Simulation summary

Within r²SCAN, Be5Mn2Nb4Si (Amm2, no. 38) is found to have a formation energy of -0.3 eV per atom. Ga2FeS5 (Pmn21, no. 31) was studied in r2SCAN+rVV10, where its formation energy equals -0.6 eV per atom. Mg3In2Te6 (C2) was studied in r2SCAN+rVV10, where its formation energy equals -0.7 eV per atom. Within r²SCAN, ZnYbTlCl7 (Cm, no. 8) is found to have a formation energy of -1.5 eV per atom. Within r²SCAN, vanadium nitride (VN) (P42/mcm, no. 132) (NSP calculation) is found to have a formation energy of -1.2 eV per atom. When VN (Fm-3m) is measured, the formation enthalpy is -217.2 kJ/mol (298 K). Co3NiCu6 (R3m) was studied in r²SCAN, where its formation energy equals 0.0 eV per atom. Within r²SCAN, ScPdZnF7 (C2221, no. 20) is found to have a formation energy of -2.9 eV per atom. Within HSE, LiCoPO4 (Pnma) is found to have a formation energy of -2.2 eV per atom. Within r²SCAN, Ti2Al7ZnCu10Se20 (I-4, no. 82) is found to have a formation energy of -0.7 eV per atom. Within r²SCAN, Lu4O5 (Pbca, no. 61) is found to have a formation energy of -3.5 eV per atom. Within r²SCAN, TiHfSr4O8 (Pbam, no. 55) is found to have a formation energy of -3.3 eV per atom. Sn3Hf5Ba (Pmmn, no. 59) was studied in r²SCAN, where its formation energy equals -0.4 eV per atom. Sn4FeLa2 (Amm2, no. 38) was studied in r²SCAN, where its formation energy equals -0.6 eV per atom. Ni3V5Hf2 (Pmma, no. 51) was studied in r²SCAN, where its formation energy equals -0.2 eV per atom. Within r2SCAN+rVV10, Ga2SiS5 (Cmc21, no. 36) is found to have a formation energy of -0.8 eV per atom. Sc2SnO5 (P63/mmc) was studied in r2SCAN+rVV10, where its formation energy equals -2.9 eV per atom.